DFT results

- orthorhombic As4LaPd4Sr in Cmmm: WC (remark: doubtful: it includes the strain energy of another functional's geometry) mixing energy relative to SrPd2As2 and LaPd2As2 in the I4/mmm structure 1.940 meV atom⁻¹